Computed values

pristine W(110), tricarbonyl(trimethylenemethane)ruthenium adsorbed on a full inhibitor layer of butanethiol (bound by BuSH → C4H9S* + ½ H2; 6.1 per nm²), simulation cell cross-section 1.48 nm²; r2SCAN+rVV10; nearest-neighbor distance from the molecule's O to inhibitor H 2.72 angstrom; elevation of the precursor's Ru above the highest non-hydrogen atom of the undisturbed layer 3.8 angstrom; net QTAIM (Bader) charge of the adsorbed species -0.02 e
pristine Rh(111), MoO2Cl2 adsorbed on a full inhibitor layer of aniline (bound by aniline → C6H6N* + ½ H2; 3.0 per nm²), simulation cell cross-section 0.99 nm²; r2SCAN+rVV10 (remark: r2SCAN+rVV10's magnetism here may be an artefact); nearest-neighbor distance from the molecule's O to inhibitor H 2.25 angstrom; nearest-neighbor distance from the molecule's Cl to inhibitor H 2.35 angstrom; nearest-neighbor distance from the molecule's Mo to inhibitor N 2.33 angstrom; elevation of the precursor's Mo above the highest non-hydrogen atom of the undisturbed layer -0.9 angstrom; net QTAIM (Bader) charge of the adsorbed species -0.29 e
amorphous Si3N4 with surface densities of 4.3 NH2 and 4.3 NH per nm², tricarbonyl(trimethylenemethane)ruthenium adsorbed on a full inhibitor layer of pivalic acid (bound by tBuCOOH + NH2* → C5H9O2* + NH3; 3.4 per nm²), simulation cell cross-section 1.16 nm²; r2SCAN+rVV10 (remark: one patch of a glass that a learned potential made; the slab has a lower form); nearest-neighbor distance from the molecule's O to inhibitor H 2.61 angstrom; elevation of the precursor's Ru above the highest non-hydrogen atom of the undisturbed layer 2.5 angstrom
bare Cu(111), tricarbonyl(trimethylenemethane)ruthenium adsorbed on a full inhibitor layer of octylphosphonic acid (bound by OctPO3H2 → PC8H18O3* + ½ H2; 5.4 per nm²), 1.48 nm² cell; r2SCAN+rVV10; nearest-neighbor distance from the molecule's O to inhibitor H 2.58 angstrom; elevation of the precursor's Ru above the highest non-hydrogen atom of the undisturbed layer 3.7 angstrom; net QTAIM (Bader) charge of the adsorbed species -0.01 e